DFT results

Ba2CuZrTe5 (Cmc21) was studied in r2SCAN+rVV10, where its Ba 5d partial density of states at the Fermi level per eV per Ba atom equals 0.069, its Cu 3d partial density of states at the Fermi level per eV per Cu atom equals 0.42, its Zr 4d partial density of states at the Fermi level per eV per Zr atom equals 0.24, its Te 5s partial density of states at the Fermi level per eV per Te atom equals 0.003 and its Te 5p partial density of states at the Fermi level per eV per Te atom equals 0.53.
monoclinic FSbSr (P2₁/m) was studied in r2SCAN+rVV10, where its volume per atom equals 25.0 Å³ per atom.
Within DFT-r2SCAN, orthorhombic Cl₄EuLa₃O₄ (Pmm2) is found to have a convex hull distance ΔE_hull of 7 meV per atom, an atomization energy per atom of 5.89 eV atom⁻¹ and a crystal density of 5.58 g cm⁻³.
triclinic Co₃F₁₁Li₄O (P1) was studied in r2SCAN+U, where its saturation magnetisation μ_0M_s equals 0.24 T.
ScCoBN (P4/nmm) was studied in DFT-r2SCAN, where its B_0 equals 228 GPa.
Within DFT-r2SCAN, tetragonal H₈Mg₂OsRa (P4₂/mmc) is found to have an energy spacing of the two uppermost valence bands of 0.00 eV.
orthorhombic Al₈Ir₂Zn₃ (Cmmm) was studied in DFT-r2SCAN, where its Ir 5d partial density of states at the Fermi level per eV per Ir atom equals 0.26, its Zn 3d partial density of states at the Fermi level per eV per Zn atom equals 0.016 and its Al 3p partial density of states at the Fermi level per eV per Al atom equals 0.33.
Within r2SCAN+rVV10, rhombohedral BaNa₂Rb₂Sb₂ (R3̄m) is found to have a nearest-neighbour Na–Sb distance of 3.19 angstrom, a nearest-neighbour Na–Ba distance of 3.57 angstrom and a Rb–Rb nearest-neighbor distance of 3.73 angstrom.